DFT results

## CuAgHgGeSe3Te (#1)
HSE06 results
Ag2HgGeSe3Te–Cu2HgGeSe3Te mixing energy (Cm endmembers as reference): 2.196 meV atom⁻¹